Computed values

* NbFeBi in F$\bar{4}$3m, cubic, at the lattice parameters of NbFeSb: DFT-PBEsol calculated smallest direct gap 1.469 eV
* hexagonal La$_{2}$O$_{2}$S, +4.5% equibiaxial strain in (0001): HSE06@PBE calculated smallest direct gap 5.096 eV